First-principles data

At the r2SCAN level, interstitial O defect near the a-Al2O3/β-Ga2O3 interface with (-201) orientation (0.7 Å into the β-Ga2O3 from interface 1, bonded to 3 Ga at charge +1, bonded to 3 Ga at charge -2) (remark: one site in one model; the defect moves or rebonds away from this site; the same calculation in HSE06 missed its lab check) shows a thermodynamic transition level ε(+1/0) relative to the β-Ga2O3 VBM of 0.53 eV. At the HISS level, an O vacancy near the amorphous SiO2/β-Ga2O3(010) interface (5.3 Å into β-Ga2O3 from interface 1, site bonded to 3 Ga) (remark: one site in one model; the same calculation in HSE06 missed its lab check) shows a thermodynamic transition level ε(+2/0) relative to the β-Ga2O3 VBM of 3.59 eV.